orthorhombic ordered AlP0.25As0.5Sb0.25 (No. 25) (+1% strain applied along the [001] axis) was studied in PBEsol, where its strain energy equals 0.484 meV/atom and its uniaxial stress σ (positive in tension) equals 0.682 GPa.
Within r2SCAN+D4, monoclinic ordered In0.75Ga0.25N (No. 6) (sheared by +3% between the [001] and [010] axes) is found to have a strain energy of 2.579 meV/atom and a shear stress σ_s of 1.909 GPa.
Within PBE, antiperovskite Na3OI (ε_biax = -2.4% in the (001) plane) is found to have a strain energy of 5.093 meV/atom and an average in-plane stress (σ_xx + σ_yy)/2 (tensile > 0) of -1.627 GPa.
cubic copper(I) oxide (No. 224) (ε_biax = +2.4% in the (111) plane) was studied in rigid-ion Morse (force field), where its strain energy equals 5.314 meV/atom and its average in-plane stress (σ_xx + σ_yy)/2 (tensile > 0) equals 2.969 GPa.
Within r2SCAN, tetragonal ordered Hf0.75Zr0.25O2 (No. 111) (ε_biax = -2.25% in the (001) plane) (remark: doubtful) is found to have a strain energy of 21.93 meV/atom.
Within PBEsol, hexagonal rubidium antimonide (ε_biax = -1.2% in the (0001) plane) is found to have a strain energy of 1.392 meV/atom and an average in-plane stress (σ_xx + σ_yy)/2 (tensile > 0) of -0.379 GPa.
trigonal Ga5BAs6 (No. 156) (ε_biax = -1.5% in the (10-10) plane) was studied in SevenNet-l3i5 (machine-learned potential), where its strain energy equals 3.325 meV/atom and its average in-plane stress (σ_xx + σ_yy)/2 (tensile > 0) equals -1.608 GPa.
Within PET-MAD-S 1.6 (machine-learned potential), tetragonal ordered GaSb0.5As0.5 (No. 115) (sheared by +3.38% between the [100] and [001] axes) is found to have a strain energy of 4.596 meV/atom and a shear stress σ_s of 1.630 GPa.
Within PBEsol+D3(BJ), beta-silicon carbide (ε_biax = +3% in the (110) plane) is found to have a strain energy of 30.91 meV/atom and an average in-plane stress (σ_xx + σ_yy)/2 (tensile > 0) of 15.75 GPa.
Within PBE, rhombohedral ordered In0.5Ga0.5AlO3 (No. 146) (+1.5% strain applied along the [1-100] axis) is found to have a strain energy of 1.831 meV/atom and a uniaxial stress σ (positive in tension) of 3.878 GPa.
Within PET-OMat-S (machine-learned potential), tetragonal Na2HgO2 (No. 139) (ε_biax = +1.6% in the (001) plane) is found to have a strain energy of 1.952 meV/atom and an average in-plane stress (σ_xx + σ_yy)/2 (tensile > 0) of 1.163 GPa.
rhombohedral ordered Ge0.75Si0.25O2 (No. 148) (-1.6% strain applied along the [1-100] axis) was studied in MACE-MPA-0 (machine-learned potential), where its strain energy equals 2.757 meV/atom and its uniaxial stress σ (positive in tension) equals -6.386 GPa.
Within MACE-MPA-0 (machine-learned potential), hexagonal ordered Hf0.5Ti0.5N (No. 187) (ε_biax = -1% in the (11-20) plane) is found to have a strain energy of 3.892 meV/atom and an average in-plane stress (σ_xx + σ_yy)/2 (tensile > 0) of -5.979 GPa.
monoclinic AuAgTe4 (No. 13) (ε = +1.5% along [010], all other strain components zero) was studied in PBEsol, where its strain energy equals 0.791 meV/atom and its uniaxial stress σ (positive in tension) equals 0.650 GPa.
orthorhombic Mn2Fe3Ni7 (No. 69) (under biaxial strain of +1% in the (001) plane, other dimensions fixed) was studied in MEAM (force field), where its strain energy equals 2.892 meV/atom and its average in-plane stress (σ_xx + σ_yy)/2 (tensile > 0) equals 3.945 GPa.
rhombohedral BiSbSe2Te (No. 160) (-1% strain applied along the [1-100] axis) was studied in PBE+D3(BJ), where its strain energy equals 0.546 meV/atom and its uniaxial stress σ (positive in tension) equals -0.599 GPa.
rhombohedral HfZr3C3N (No. 160) (under biaxial strain of +1.6% in the (11-20) plane, other dimensions fixed) was studied in PET-OMat-S (machine-learned potential), where its strain energy equals 10.71 meV/atom and its average in-plane stress (σ_xx + σ_yy)/2 (tensile > 0) equals 8.174 GPa.
rhombohedral Li4CoZnIn2 (No. 160) (ε_biax = -1.6% in the (10-10) plane) was studied in CHGNet 0.3.0 (machine-learned potential), where its strain energy equals 1.283 meV/atom and its average in-plane stress (σ_xx + σ_yy)/2 (tensile > 0) equals -0.829 GPa.
Ga4Se3S (P3m1) (+2% uniaxial strain along [1-100]) was studied in PET-OMat-S+D3(BJ) (machine-learned potential), where its strain energy equals 2.460 meV/atom and its uniaxial stress σ (positive in tension) equals 1.663 GPa.
Within r2SCAN, SnGe3Si2N8 (Pm) (+1.2% biaxial strain in the (001) plane) is found to have a strain energy of 3.017 meV/atom and an average in-plane stress (σ_xx + σ_yy)/2 (tensile > 0) of 3.402 GPa.
Within PET-MAD-S 1.6 (machine-learned potential), rhombohedral MgSiPAs (No. 160) (ε_biax = -3% in the (0001) plane) is found to have a strain energy of 13.80 meV/atom and an average in-plane stress (σ_xx + σ_yy)/2 (tensile > 0) of -3.383 GPa.
WCrGe2Si2 (Amm2) (+1% biaxial strain in the (001) plane) was studied in r2SCAN+SOC, where its strain energy equals 3.615 meV/atom and its average in-plane stress (σ_xx + σ_yy)/2 (tensile > 0) equals 4.191 GPa.
CuPt-ordered GaAlAs2 (R3m) (+3% uniaxial strain along [1-100]) was studied in PBE+D3(BJ), where its strain energy equals 6.853 meV/atom and its uniaxial stress σ (positive in tension) equals 3.225 GPa.
monoclinic strontium zinc tungstate (No. 14) (ε_biax = -2% in the (001) plane) was studied in MACE-MPA-0 (machine-learned potential), where its strain energy equals 5.403 meV/atom and its average in-plane stress (σ_xx + σ_yy)/2 (tensile > 0) equals -3.388 GPa.
rhombohedral ordered Sn0.0625Ge0.1875Si0.75 (No. 160) (ε_biax = -1.5% in the (0001) plane) was studied in PBEsol, where its strain energy equals 6.028 meV/atom and its average in-plane stress (σ_xx + σ_yy)/2 (tensile > 0) equals -3.035 GPa.
Within MACE-MPA-0 (machine-learned potential), orthorhombic Ti3CN2 (No. 71) (ε_biax = +1.2% in the (010) plane) is found to have a strain energy of 5.442 meV/atom and an average in-plane stress (σ_xx + σ_yy)/2 (tensile > 0) of 7.271 GPa.
hexagonal zinc sulphide (-3.6% strain applied along the [11-20] axis) was studied in Stillinger-Weber (force field), where its strain energy equals 7.670 meV/atom and its uniaxial stress σ (positive in tension) equals -4.166 GPa.
monoclinic In3PAsSb (No. 8) (under biaxial strain of +2.4% in the (100) plane, other dimensions fixed) was studied in PBE, where its strain energy equals 11.90 meV/atom and its average in-plane stress (σ_xx + σ_yy)/2 (tensile > 0) equals 2.398 GPa.
rhombohedral TiCrCo2Sb2 (No. 160) (ε = +1.5% along [11-20], all other strain components zero) was studied in SevenNet-0 (machine-learned potential), where its strain energy equals 1.780 meV/atom and its uniaxial stress σ (positive in tension) equals 2.281 GPa.
rhombohedral CdPbSSe (No. 160) (ε_biax = -0.8% in the (0001) plane) was studied in CHGNet 0.3.0 (machine-learned potential), where its strain energy equals 0.426 meV/atom and its average in-plane stress (σ_xx + σ_yy)/2 (tensile > 0) equals -0.324 GPa.
6H-BTO (-1% strain applied along the [1-100] axis) was studied in PET-MAD-S 1.6 (machine-learned potential), where its strain energy equals 0.951 meV/atom and its uniaxial stress σ (positive in tension) equals -2.342 GPa.
Within GFN1-xTB (tight binding), rhombohedral ordered In0.25Al0.75P (No. 160) (ε_biax = +1.5% in the (10-10) plane) is found to have a strain energy of 3.990 meV/atom and an average in-plane stress (σ_xx + σ_yy)/2 (tensile > 0) of 1.852 GPa.